DFT results

Pb3S2Se in I4/mmm
functional: DFT (PBEsol)
lattice constant a: 4.225 Å
lattice constant c: 17.90 Å
density: 7.946 g/cm³
mean distance to the nearest neighbour: 2.947 Å
shortest distance from Se to its first shell of neighbours: 2.988 Å
longest distance from Se to its first shell of neighbours: 3.042 Å

β-silver aluminum oxide, under biaxial strain of +1.2% in the (010) plane
functional: DFT (PBEsol)
remark: doubtful
mean electronic relative permittivity: 4.473
long-wavelength refractive index (mean over directions): 2.115

SnGe2Se3 in Cm
functional: PET-OMAD-S (machine-learned potential)
volume: 23 Å³ per atom

Ba2TiZrO6 in P4/mmm, at 1.5 gigapascals
functional: DFT (PBEsol)
change in volume: -0.862 %

HfZr3N4 in P-3m1, P-3m1-type order, 12% pairs of dissimilar atoms
functional: DFT-LDA
density of states within about 0.4 eV of the Fermi level: 0.266 states/eV per atom

HfGeO4 in Cmmm
functional: PET-OMat-S (machine-learned potential)
remark: without LO-TO splitting
highest zone-center phonon frequency: 772 cm⁻¹

SnGe2SiO8 in Pmmm, +1% uniaxial strain parallel to [010]
functional: DFT (PBE)
calculated band gap: 1.1 eV

L12 Ni3Ge
functional: DFT (PBE)
density: 9.023 g/cm³
mean distance to the nearest neighbour: 2.529 Å
lattice constant a: 3.577 Å
mean distance from the Ni site to its 12 nearest neighbours: 2.529 Å
observed: a = 3.56 Å (L1_2)